First-principles data

Formula  Symmetry  System  Functional  Remark  Result
a-InGaZnO4 cooled at a rate of 270 × 10¹² K/s  -  O atom (neighbours Ga at 1.85 Å (which has 4 O), Zn at 2.00 Å (4 O), Zn at 2.08 Å (5 O), Zn at 2.28 Å (5 O); H at 2.00 Å; 2.0 Å from the defect) at interstitial H (charge 0; as H on metal; nearest metals Zn at 1.8 Å, Ga at 2.3 Å, Zn at 2.4 Å, Ga at 2.5 Å and Ga at 3.3 Å)  LAK on r2SCAN geometries  a learned potential made the glass; the structure isn't a minimum in HSE06; this form is never the stable one in HSE06  integrated s spin density within the atom's PAW sphere 0.009 electrons; on-site p spin magnetisation within the PAW radius 0.126 electrons
α-quartz SiO2  P3221  interstitial Ag, net spin 1 μB at charge 0 and 0 μB at charge -1, in a metastable form at charge -1  HISS  one charge is never the lowest (negative U); such values missed their lab check  vertical transition energy for radiative electron capture, initial charge state 0 0.72 eV; E_abs for electron photoemission to the conduction band from q = -1 (vertical) 3.69 eV; vertical photoluminescence energy for hole capture at charge -1 5.29 eV; vertical excitation energy from the VBM to the defect level, initial charge state 0 8.25 eV
zircon-type ZrSiO4  -  diffusion of interstitial H, path: the lowest for long-range travel along one line, charge +1  DFT-HSE06  not checked against measurements  activation energy for migration 0.39 eV; migration volume (positive if pressure raises the barrier) -0.2 Å^3; strain derivative of the migration barrier for biaxial strain in the (001) plane (tensile positive) 16 meV/%; lowest (signed) strain coefficient of the migration energy among orientations, under uniaxial tension along [100] 7 meV/%; upper limit over orientations of the slope of hopping barrier versus tensile strain, uniaxial loading along [100] 8 meV/%
In-Ga-O in the amorphous phase (In:Ga at. ratio 1:1)  -  O atom (neighbours Ga at 1.82 Å (which has 4 O), Ga at 2.05 Å (5 O), In at 2.19 Å (5 O); 2.48 Å from the defect) at an O vacancy holding one H (charge -1; as H on metal; the missing O was bonded to 1 In and 2 Ga; nearest metals In at 1.5 Å, Ga at 1.7 Å, Ga at 2.7 Å, Ga at 3.5 Å and In at 3.7 Å)  DFT-r2SCAN  not checked against measurements; a learned potential made the glass; metals trap two of the electrons, and in HSE06 such forms are almost never as stable as charge +1; without the cell's charged background, about 0.2 eV higher per unit of positive charge; with the core hole its sign may differ  initial-state ΔBE(O 1s) vs. the O mean in the defect-free film -0.51 eV; initial-state ΔBE(O 1s) vs. the same atom without the defect -0.78 eV
gas-phase silylation reaction Al(CH3)3 + Si2H6 → Al(SiH3)(CH3)2 + SiH3CH3  -  -  ωB97M-V//ωB97X-D3(BJ)  not checked against measurements  ΔH‡(298 K) relative to separated reactants on the singlet surface 127.9 kJ/mol
monoclinic HfO2  P21/c  vacancy on O's site, fourfold O site, charge +2, no free-carrier scattering, 1e20 defects/cm³, averaged over directions  r2SCAN + T-matrix and Boltzmann transport  this method missed its lab check on dopants that give free carriers; the defect's scattering is probably a little low; the host's anharmonic force constants fit less well than usual; a lower structure may have been missed; this charge state may not be the stable one  thermal conductivity (lattice part, 200 K) 15.1 W m-1 K-1; thermal conductivity (lattice part, 400 K) 8.06 W m-1 K-1; thermal conductivity (lattice part, 600 K) 5.69 W m-1 K-1
cubic BAs  F-43m  Mg on B's site, charge -1, no free-carrier scattering  HSE06 (partly with r2SCAN force constants) + T-matrix and Boltzmann transport  the same calculation in r2SCAN missed its lab check on dopants that give free carriers  defect concentration nd that lowers κL by 10% at 300 K 3.4e+17 per cm³; defect concentration nd that lowers κL by 50% at 300 K 3.7e+18 per cm³
substitutional Cl at the O site in a-InGaZnO with In:Ga:Zn = 1:3:2  -  fourfold-coordinated O site, originally 1.85 Å from Ga, 2.06 and 2.12 Å from two In, 2.47 Å from Zn, Fermi level at the bottom of the conduction band, ½Cl2 and ½O2 as references  DFT-r2SCAN  a learned potential made the glass; not checked against measurements; one site in one model; includes a lasting rearrangement of the glass  E_form, charge state -1 2.77 eV